First-principles data

## Si(111), with one H on each top Si atom, band of the Si-H stretch of SiH bonded to three Si (5 modes per cell) at the reacting site before the step Si-H* + Hf(NEtMe)4 → Si-Hf(NEtMe)3* + HNEtMe, 1.2 nm² cell
PBEsol results
remark: not checked against measurements; rough, from few k-points
infrared intensity (per cell, summed over both in-plane directions): 0.0 km/mol

## α-cristobalite SiO2(101) with 4.9 single silanols per nm², band of the antisymmetric Si-H stretch of SiH2 bonded to I and O (one mode per cell) at the reacting site after the step O-H* + SiH2I2 → O-SiH2I* + HI, 1.6 nm² cell
PBEsol results
remark: not checked against measurements; the product may have lower forms; rough, from few k-points
infrared intensity (per cell, summed over both in-plane directions): 66 km/mol